According to PET-OMat-S (machine-learned potential), CrB-type niobium monoboride in #63 (+1.5% biaxial strain in the (010) plane) has a ΔE vs. the undeformed cell of 8.668 meV atom⁻¹ and an average in-plane normal stress (+ tensile, − compressive) of 7.918 GPa.
According to SCAN, Au1 Cu3 Pd2 in #123 has a density of states within about 0.2 eV of the Fermi energy of 0.249 states/eV per atom.
At the LDA level, ordered Hg₀.₅Zn₀.₅S₀.₇₅Te₀.₂₅ in #156 shows an atomic volume of 23.3 A^3/atom.
At the PBEsol level, Au2 In1 in #139 shows an a-axis lattice constant of 3.645 Å, a lattice constant c of 8.472 Å, a density ρ of 15.01 g/cm3 and a nearest-neighbor distance averaged over all atoms of 2.817 Å.